crystal & space group & case & functional & remark & result \\
\hline
CaSi$_2$O$_5$ & P2$_1$/c, #14 & (100) face & band alignment in G0W0 (on r2SCAN's bands) & about 3.3 eV more on a face of like energy & IP (G0W0, most stable surface) 6.57 eV; G0W0 electron affinity of the most stable surface -1.77 eV \\
PbSn$_9$O$_{20}$ & P2/m, #10 & (301) face & band alignment in G0W0 (on r2SCAN's bands) & - & IP (G0W0, most stable surface) 9.43 eV; electron affinity from one-shot GW 6.57 eV \\
HgSCl & P$\bar{3}$m1, #164 & (0001) face & band alignment in G0W0 (on r2SCAN's bands) & about 1.8 eV less on a face of like energy; the crystal distorts in a learned potential & IP (G0W0, most stable surface) 8.72 eV; electron affinity from one-shot GW 6.90 eV \\
double perovskite Ca$_3$TeO$_6$ & - & (101) face & band alignment in G0W0 (on r2SCAN's bands) & about 1.8 eV more on a face of like energy & IP (G0W0, most stable surface) 6.42 eV; G0W0 electron affinity of the most stable surface -0.05 eV \\